First-principles data

| crystal | case | theory | remark | result |
|---|---|---|---|---|
| the aqueous cleavage of the Si-O bond of SiF3-OSiH3 (a cluster model of SiO2) by F⁻ | 3 further explicit waters, etchant at 1 mol/L, associative path | ωB97M-V/C-PCM//B3LYP-D4 | this method missed its lab check; rough, as its top isn't a saddle | ΔG‡ at 25 °C (maximum rise in G from the reactants or any prior minimum) 43.2 kJ mol⁻¹; lg(k/s⁻¹) per bond from Eyring theory at 25 °C and c(etchant) = 1 mol/L 5.2 |
| aqueous-phase hydrolysis of the Al-N linkage by H₃O⁺ in the Al(OH)₂(H₂O)-NHAl(OH)₂(H₂O) cluster representing AlN | 3 additional explicit water molecules, 1 M etchant, hydrolysis | r2SCAN-D4/SMD//B3LYP-D4 | this method missed its lab check; the metal has fewer neighbors than in many solids, so may react far more easily than its film; the metal may hold too few waters; ωB97M-V's barriers on metals are below measured ones; forms with a further bridge, which can be much lower, were left out | ΔG‡ at 25 °C (maximum rise in G from the reactants or any prior minimum) 58.7 kJ mol⁻¹; lg(k/s⁻¹) per bond from Eyring theory at 25 °C and c(etchant) = 1 mol/L 2.5 |
| HF-induced splitting of Si(OH)₃-OSi(OH)₃ (SiO₂ model cluster) at its Si–O bond with H₃O⁺ as co-reactant under aqueous conditions | 3 extra explicit H2O, [preassociated etchant] = 1 M, associative alternative to the lowest-energy path found | LC-ωPBE-D3(BJ)/SMD//B3LYP-D4 | this method missed its lab check | ΔG‡ at 25 °C (maximum rise in G from the reactants or any prior minimum) 64.0 kJ mol⁻¹ |
| the aqueous cleavage of the Ge-O bond of Ge(OH)3-OSiH3 (a cluster model of SiGe's oxide) by H2SO4 | 3 further explicit waters, etchant at 1 mol/L, its parts already together, an alternative to the lowest path found, associative path | PBE0-D3(BJ)/SMD//B3LYP-D4 | this method missed its lab check; rough, as a constrained structure stands in for a saddle | ΔG‡ at 25 °C (maximum rise in G from the reactants or any prior minimum) 40.9 kJ mol⁻¹ |
| the aqueous cleavage of the Si-N bond of Si(NH2)-NH at a corner of the cage Si4(NH)6, whose other corners bear H (a cluster model of silicon nitride) by HF with H3O⁺ | 3 further explicit waters, etchant at 1 mol/L, its parts already together, direct path with no adduct | LC-ωPBE-D3(BJ)/SMD//B3LYP-D4 | this method missed its lab check; ωB97M-V's Si-N barriers are far below those from measured etch rates | ΔG‡ at 25 °C (maximum rise in G from the reactants or any prior minimum) 16.1 kJ mol⁻¹; base-10 logarithm of the per-bond Eyring rate in s⁻¹ at 25 °C and a pre-associated etchant concentration of 1 mol L⁻¹ 10.0 |
| aqueous-phase hydrolysis of the Si-N linkage by H₃O⁺ in the Si(NH₂)₃-N(CH₃)₂ cluster representing SiCN | explicit solvation by 3 further H2O, 1 mol dm⁻³ etchant, associative mechanism as an alternative to the lowest route found | r2SCAN-D4/SMD//B3LYP-D4 | this method missed its lab check; ωB97M-V's Si-N barriers are far below those from measured etch rates | ΔG‡ at 25 °C (maximum rise in G from the reactants or any prior minimum) 37.2 kJ mol⁻¹ |
| aqueous Si–N bond cleavage in Si(NH₂)F₂-NHSiH₃ (Si3N4 cluster model) by H2O with the assistance of H₃PO₄ | explicit solvation by 3 further H2O, 1 mol dm⁻³ etchant, associative mechanism as an alternative to the lowest route found | LC-ωPBE-D3(BJ)/SMD//B3LYP-D4 | this method missed its lab check; ωB97M-V's Si-N barriers are far below those from measured etch rates | ΔG‡ at 25 °C (maximum rise in G from the reactants or any prior minimum) 53.6 kJ mol⁻¹ |
| HF-induced Si–Si bond scission in the silicon model cluster Si(SiH₃)F₂–SiH₃ in the aqueous phase | no further explicit waters, etchant at 1 mol/L, direct path with no adduct | ωB97M-V/SMD//B3LYP-D4 | this method missed its lab check | ΔG‡ at 25 °C (maximum rise in G from the reactants or any prior minimum) 164.1 kJ mol⁻¹; lg(k/s⁻¹) per bond from Eyring theory at 25 °C and c(etchant) = 1 mol/L -16.0; decimal logarithm of the second-order Eyring rate coefficient per bond in dm³ mol⁻¹ s⁻¹ at 25 °C and infinite dilution -16.0 |
| the aqueous oxidation of the Si-Si bond of SiH(SiH3)(OH)-SiH3 (a cluster model of silicon) by H2O2 | 3 further explicit waters, etchant at 1 mol/L, an alternative to the lowest path found, multistep oxidation | PBE0-D3(BJ)/SMD//B3LYP-D4 | this method missed its lab check | ΔG‡ at 25 °C (maximum rise in G from the reactants or any prior minimum) 96.1 kJ mol⁻¹ |
| aqueous-phase oxidation of GeH(GeH₃)₂-SiH₃ (a model cluster for SiGe) with H₂O₂ at the Ge-Si bond | 3 more waters included explicitly, 1 mol dm⁻³ etchant, oxidation proceeds stepwise | LC-ωPBE-D3(BJ)/SMD//B3LYP-D4 | this method missed its lab check; ωB97M-V's barriers for Ge and SiGe are far above those from measured etch rates | ΔG‡ at 25 °C (maximum rise in G from the reactants or any prior minimum) 151.1 kJ mol⁻¹; lg(k/s⁻¹) per bond from Eyring theory at 25 °C and c(etchant) = 1 mol/L -13.7 |
| attack of H₃PO₄ on Si(OH)₃-OZr(OH)₃ (a cluster representing zirconium silicate) that breaks the Si–O bond in water | microsolvated by 3 extra waters, 1 mol/L etchant, associative route | r2SCAN-D4/SMD//B3LYP-D4 | this method missed its lab check; the metal has fewer neighbors than in many solids, so may react far more easily than its film; the metal may hold too few waters; forms with a further bridge, which can be much lower, were left out | ΔG‡ at 25 °C (maximum rise in G from the reactants or any prior minimum) 70.2 kJ mol⁻¹; lg(k/s⁻¹) per bond from Eyring theory at 25 °C and c(etchant) = 1 mol/L 0.5 |
| Si–O bond cleavage in Si(OSiH₃)₂F-OSiH₃ (a cluster model of SiO₂) by HF₂⁻ in aqueous solution | +3 explicit H2O, 1 M etchant, associative route, 2nd alternative to the lowest route found | DLPNO-CCSD(T)/CBS//B3LYP-D4 plus ωB97M-V/SMD solvation | this method missed its lab check | ΔG‡ at 25 °C (maximum rise in G from the reactants or any prior minimum) 56.2 kJ mol⁻¹ |
| acid-assisted (H₃O⁺) Si–N bond breaking by H2O at Si(OH)₂-NH in the Si3N4 model ring Si(OH)₂NH(SiH₂NH)₂ in aqueous medium | explicit solvation by 3 further H2O, 1 mol dm⁻³ etchant, associative mechanism as an alternative to the lowest route found | r2SCAN-D4/SMD//B3LYP-D4 | this method missed its lab check; ωB97M-V's Si-N barriers are far below those from measured etch rates | ΔG‡ at 25 °C (maximum rise in G from the reactants or any prior minimum) 36.2 kJ mol⁻¹ |
| Zn-O bond cleavage in Zn(OH)(H₂O)₂-OGa(OH)₂(H₂O) (a cluster model for In, Ga, Zn or Sn oxides such as IGZO or ITO) by HF₂⁻ in aqueous solution | 3 additional explicit waters, etchant concentration 1 mol L⁻¹, via initial coordination of the entering ligand to the metal, not the lowest route located | r2SCAN-D4/SMD//B3LYP-D4 | this method missed its lab check; the metal has fewer neighbors than in many solids, so may react far more easily than its film; the metal may hold too few waters; ωB97M-V's barriers on metals are below measured ones; forms with a further bridge, which can be much lower, were left out | ΔG‡ at 25 °C (maximum rise in G from the reactants or any prior minimum) 19.3 kJ mol⁻¹ |
| aqueous reaction in which HF breaks the Ge-Ge bond of the Ge model cluster GeH₂(GeH₃)-GeH₃ | 3 more waters included explicitly, 1 mol dm⁻³ etchant, proceeds directly with no adduct | ωB97M-V/C-PCM//B3LYP-D4 | this method missed its lab check; ωB97M-V's barriers for Ge and SiGe are far above those from measured etch rates | ΔG‡ at 25 °C (maximum rise in G from the reactants or any prior minimum) 172.4 kJ mol⁻¹; lg(k/s⁻¹) per bond from Eyring theory at 25 °C and c(etchant) = 1 mol/L -17.4 |
| the aqueous cleavage of the Si-N bond of Si(NH2)F2-NHSiH3 (a cluster model of silicon nitride) by HF2⁻ | 3 further explicit waters, etchant at 1 mol/L, associative path | PBE0-D3(BJ)/SMD//B3LYP-D4 | this method missed its lab check; ωB97M-V's Si-N barriers are far below those from measured etch rates | ΔG‡ at 25 °C (maximum rise in G from the reactants or any prior minimum) 37.2 kJ mol⁻¹; lg(k/s⁻¹) per bond from Eyring theory at 25 °C and c(etchant) = 1 mol/L 6.3 |
| wet-etch step in which aqueous F⁻ breaks the Ge-O bond of Ge(OH)₂F-OSiH₃ (cluster model for SiGe oxide) | microsolvated by 3 extra waters, 1 mol/L etchant, associative route | ωB97M-V/C-PCM//B3LYP-D4 | this method missed its lab check | ΔG‡ at 25 °C (maximum rise in G from the reactants or any prior minimum) 56.8 kJ mol⁻¹; lg(k/s⁻¹) per bond from Eyring theory at 25 °C and c(etchant) = 1 mol/L 2.8 |
| aqueous etch step in which H2O cleaves the Ge-Ge bond of GeH(GeH₃)(SiH₃)-GeH₃ (cluster model of SiGe) | +3 explicit H2O, pure H2O, direct, no adduct, not the lowest path found | LC-ωPBE-D3(BJ)/SMD//B3LYP-D4 | this method missed its lab check; rough, as a constrained structure stands in for a saddle; ωB97M-V's barriers for Ge and SiGe are far above those from measured etch rates | ΔG‡ at 25 °C (maximum rise in G from the reactants or any prior minimum) 190.1 kJ mol⁻¹ |
| solution-phase Si-Si bond oxidation of Si(SiH₃)₂(OH)-SiH₃ (Si cluster model, oxidizer: HOCl, solvent: water) | extra explicit H2O: 3, etchant: 1 mol/L, path: alternative to lowest found, mechanism: multistep oxidation | LC-ωPBE-D3(BJ)/SMD//B3LYP-D4 | this method missed its lab check | ΔG‡ at 25 °C (maximum rise in G from the reactants or any prior minimum) 94.9 kJ mol⁻¹ |
| Si nitride Si-N bond cleavage by HF + H₃O⁺ (Si(NH₂)(OH)₂-NH₂ cluster, water as solvent) | 3 extra explicit H2O, [preassociated etchant] = 1 M, associative mechanism | LC-ωPBE-D3(BJ)/SMD//B3LYP-D4 | this method missed its lab check; ωB97M-V's Si-N barriers are far below those from measured etch rates | ΔG‡ at 25 °C (maximum rise in G from the reactants or any prior minimum) 53.2 kJ mol⁻¹; base-10 logarithm of the per-bond Eyring rate in s⁻¹ at 25 °C and a pre-associated etchant concentration of 1 mol L⁻¹ 3.5 |
| reaction of OH⁻ with GeH(GeH₃)₂-H (a germanium cluster model) in water that breaks the Ge–H bond | no further explicit waters, etchant at 1 mol/L, direct path with no adduct | DLPNO-CCSD(T)/CBS//B3LYP-D4 plus ωB97M-V/SMD solvation | this method missed its lab check; rough, as its top isn't a saddle; with so few waters the separated reactants lie too high, so the etchant seems too reactive; ωB97M-V's barriers for Ge and SiGe are far above those from measured etch rates | ΔG‡ at 25 °C (maximum rise in G from the reactants or any prior minimum) 89.6 kJ mol⁻¹; lg(k/s⁻¹) per bond from Eyring theory at 25 °C and c(etchant) = 1 mol/L -2.9 |
| aqueous cleavage of the Sn-O bond of Sn(OH)3-OSn(OH)2CH3 (a cluster model of a tin-oxo resist) by HF2⁻ | 1 M etchant, 3 more waters treated explicitly, bond from the metal to the incoming group forms first | ωB97M-V/SMD//B3LYP-D4 | this method missed its lab check; another path, with a much lower barrier, may be taken instead; the metal has fewer neighbors than in many solids, so may react far more easily than its film; the metal may hold too few waters; ωB97M-V's barriers on metals are below measured ones; forms with a further bridge, which can be much lower, were left out | ΔG‡ at 25 °C (maximum rise in G from the reactants or any prior minimum) 36.2 kJ mol⁻¹; lg(k/s⁻¹) per bond from Eyring theory at 25 °C and c(etchant) = 1 mol/L 6.4 |
| aqueous oxidation of the Si-H bond of Si(OSiH3)3-H (a cluster model of silicon's native oxide) by H2O2 with HCl | 3 further explicit waters, etchant at 1 mol/L, its parts already together, an alternative to the lowest path found, one-step oxidation | LC-ωPBE-D3(BJ)/SMD//B3LYP-D4 | this method missed its lab check | ΔG‡ at 25 °C (maximum rise in G from the reactants or any prior minimum) 156.2 kJ mol⁻¹ |
| aqueous-phase hydrolysis of the Si-N linkage by H₃O⁺ in the Si(NH₂)₃-N(CH₃)SiH₃ cluster representing SiCN | microsolvated by 3 extra waters, 1 mol/L etchant, associative route | ωB97M-V/SMD//B3LYP-D4 | this method missed its lab check; probably overstates the barrier, as another protonated group would leave first; ωB97M-V's Si-N barriers are far below those from measured etch rates | ΔG‡ at 25 °C (maximum rise in G from the reactants or any prior minimum) 69.6 kJ mol⁻¹; lg(k/s⁻¹) per bond from Eyring theory at 25 °C and c(etchant) = 1 mol/L 0.6 |
| HF-mediated hydrolysis of the Si–F bond on halogen-etched silicon in aqueous media (cluster model: SiH₂(SiH₃)–F) | microsolvated by 3 extra waters, 1 mol/L etchant, associative route | ωB97M-V/C-PCM//B3LYP-D4 | this method missed its lab check | ΔG‡ at 25 °C (maximum rise in G from the reactants or any prior minimum) 67.3 kJ mol⁻¹; lg(k/s⁻¹) per bond from Eyring theory at 25 °C and c(etchant) = 1 mol/L 1.0 |
| aqueous Si–C hydrolysis by H2O in SiC or SiCO modeled as a Si(OH)₃-CH₂SiH₃ cluster | 4 further explicit waters, in pure water, an alternative to the lowest path found, dissociative path | ωB97M-V/SMD//B3LYP-D4 | this method missed its lab check; rough, as a constrained structure stands in for a saddle | ΔG‡ at 25 °C (maximum rise in G from the reactants or any prior minimum) 206.8 kJ mol⁻¹ |
| NH₃-aided aqueous reaction of water with the ZrO₂ model cluster Zr(OH)₃-OZr(OH)₃ that breaks the Zr–O bond | 3 additional explicit water molecules, 1 M etchant, hydrolysis | PBE0-D3(BJ)/SMD//B3LYP-D4 | this method missed its lab check; rough, as its top isn't a saddle; the metal has fewer neighbors than in many solids, so may react far more easily than its film; the metal may hold too few waters; ωB97M-V's barriers on metals are below measured ones; forms with a further bridge, which can be much lower, were left out | ΔG‡ at 25 °C (maximum rise in G from the reactants or any prior minimum) 36.9 kJ mol⁻¹; lg(k/s⁻¹) per bond from Eyring theory at 25 °C and c(etchant) = 1 mol/L 6.3 |
| the aqueous cleavage of the Si-O bond of Si(NH2)2(OH)-OSiH3 (a cluster model of silicon oxynitride) by acid hydrolysis with H3O⁺ | 3 further explicit waters, etchant at 1 mol/L, associative path | DLPNO-CCSD(T)/CBS//B3LYP-D4 plus ωB97M-V/SMD solvation | this method missed its lab check; probably overstates the barrier, as another protonated group would leave first | ΔG‡ at 25 °C (maximum rise in G from the reactants or any prior minimum) 66.7 kJ mol⁻¹; lg(k/s⁻¹) per bond from Eyring theory at 25 °C and c(etchant) = 1 mol/L 1.1 |
| rupture of the Si–N linkage of the Si(NH₂)₂-NH moiety in a ring-shaped silicon nitride model cluster, Si(NH₂)₂NH(SiH₂NH), by H₃PO₄ in water | 3 additional explicit water molecules, 1 M etchant, direct pathway without an adduct, not the lowest path found | r2SCAN-D4/SMD//B3LYP-D4 | this method missed its lab check; rough, as a constrained structure stands in for a saddle; ωB97M-V's Si-N barriers are far below those from measured etch rates | ΔG‡ at 25 °C (maximum rise in G from the reactants or any prior minimum) 16.8 kJ mol⁻¹ |
| aqueous oxidation of the Si-Si bond of SiH3-SiH3 (a cluster model of silicon) by H2SO5 | 3 more explicit waters, c(etchant) = 1 mol/L, etchant preassembled, oxidation in one step | PBE0-D3(BJ)/SMD//B3LYP-D4 | this method missed its lab check | ΔG‡ at 25 °C (maximum rise in G from the reactants or any prior minimum) 114.8 kJ mol⁻¹; base-10 logarithm of the per-bond Eyring rate in s⁻¹ at 25 °C and a pre-associated etchant concentration of 1 mol L⁻¹ -7.3 |
| aqueous etch step in which OH⁻ breaks the Si-N bond of Si(NH₂)₂-NH in silicon nitride modeled as the ring cluster Si(NH₂)₂NH(SiH₂NH)₂ | explicit solvation by 3 further H2O, 1 mol dm⁻³ etchant, associative mechanism as an alternative to the lowest route found | PBE0-D3(BJ)/SMD//B3LYP-D4 | this method missed its lab check; ωB97M-V's Si-N barriers are far below those from measured etch rates | ΔG‡ at 25 °C (maximum rise in G from the reactants or any prior minimum) 69.1 kJ mol⁻¹ |
| aqueous Si–N bond cleavage in Si(NH₂)₃-NHSiH₃ (Si3N4 cluster model) by H2O with the assistance of H₃PO₄ | explicit solvation by 3 further H2O, 1 mol dm⁻³ etchant, associative mechanism as an alternative to the lowest route found | ωB97M-V/C-PCM//B3LYP-D4 | this method missed its lab check; ωB97M-V's Si-N barriers are far below those from measured etch rates | ΔG‡ at 25 °C (maximum rise in G from the reactants or any prior minimum) 83.2 kJ mol⁻¹ |